First-principles data

## Cr3Si-type Nb3Pt, (310) facet
r²SCAN results
WF: 4.05 eV

## L21 Cu2TiAl, (110) facet
r²SCAN results
WF: 4.63 eV